formula  space group  functional  computed Eg [eV]
CdZn3SeS3  Amm2  GW (G0W0@r²SCAN)  2.3